Computed values

## carbon in Fd-3m, diffusion of interstitial As, diamond-cubic, q = +1, unpaired electrons: 2
r2SCAN meta-GGA results
remark: If the spin changes on the way, to 0 unpaired electrons, the barrier in r2SCAN could be as low as 7.98 eV; If the spin changes on the way, to 0 unpaired electrons, the barrier in HSE06 could be as low as 7.86 eV
3D migration barrier: 8.35 eV